tetragonal Sr$_{2}$HfZrO$_{6}$ (I4/m) | GGA-PBEsol | volume: 13.6 Å³/atom
LiBaSF (P4/nmm) | GGA-PBEsol | volume: 19.2 Å³/atom
SrCa (R-3m) | r²SCAN | volume: 49.7 Å³/atom
rhombohedral MgS$_{2}$O$_{6}$ (R3) | PBEsol+D3(BJ) | volume: 13.5 Å³/atom